First-principles data

Crystal, Space group, System, Theory, Result
Al4Fe3, "C2/m, No. 12", "point defect Sn_Al (10-fold site), with 8.33% tin", PBEsol, density of states within about 0.4 eV of the Fermi energy 0.649 states/eV per atom; spin polarization around the Fermi energy -37.14 %; total spin magnetic moment of the cell 14.46 Bohr magnetons; largest on-site spin moment 1.964 Bohr magnetons
InGaAl6As6BiSb, "Cm, No. 8", -, r2SCAN, formation energy -0.40 eV/atom
Cr2Ti5C2N5, "R3m, No. 160", "point defect Pb_Ti (site 3 of 5), with 20% lead", HSE12, total spin magnetic moment of the cell 5.449 Bohr magnetons; largest on-site spin moment 2.568 Bohr magnetons
Ru2TaTi3, "P4/mmm, No. 123", "point defect Zr_Ta, site fraction 1/4", r2SCAN, lattice parameter along the a axis 3.073 Å; cell parameter along the c axis 9.905 Å; average distance from the dopant site to its 14 nearest neighbors 3.025 Å; atomic volume change ΔΩ/Ω0 1.196 %